| formula | system | functional | result |
|---|---|---|---|
| H-terminated GaN(000-1) | reaction AlCH3(g) + H* → AlH(CH3)* (insertion in a surface bond) at a surface N atom, 3/4 ML H, 1.05 nm² supercell | r²SCAN+rVV10 | TS distance between the Al and N atoms that become bonded 3.12 Å; TS distance between the Al and H atoms that become bonded 1.89 Å; transition-state interatomic distance of the N–H bond broken in the reaction 1.49 Å; lower bound on the imaginary frequency of the transition state 1277 cm⁻¹ |
| α-cristobalite SiO2(101) with 4.9 single silanols per nm² | reaction O-AlH2(NMe3)* + NH3 → O-AlH(NH2)(NMe3)* + H2 (co-reactant's ligand exchange; following O-H* + AlH3(NMe3) → O-AlH2(NMe3)* + H2; the grafted Al is bonded to one O of the surface), 1.63 nm² cell | r²SCAN+rVV10 | saddle-point distance R(Al···N) of the bond formed in the reaction 1.96 Å; saddle-point distance R(H···O) of the bond formed in the reaction 1.62 Å; d_TS(H-H) for the new bond 0.91 Å; saddle-point distance R(N···H) of the bond broken in the reaction 1.06 Å; saddle-point distance R(O···H) of the bond broken in the reaction 1.35 Å; saddle-point distance R(Al···H) of the bond broken in the reaction 1.90 Å |
| (0001) surface of β-Si3N4 covered with NH2 (6.0 nm⁻²) and NH (6.0 nm⁻²) | reaction Si-N-H* + AlCl3 → Si-N-AlCl2* + HCl (next cycle's ligand exchange; following N-H* + SiCl4 → N-SiCl3* + HCl and then N-SiCl3* + NH3 → N-SiCl2(NH2)* + HCl and then N-SiCl2(NH2)* + NH3 → N-SiCl(NH2)2* + HCl and then N-SiCl(NH2)2* + NH3 → N-Si(NH2)3* + HCl; the grafted Si is bonded to one NH of the surface), periodic cell with a 1.50 nm² cross section | r²SCAN+rVV10 | saddle-point distance R(Al···N) of the bond formed in the reaction 1.89 Å; saddle-point distance R(N···H) of the bond broken in the reaction 1.13 Å; saddle-point distance R(Al···Cl) of the bond broken in the reaction 3.24 Å |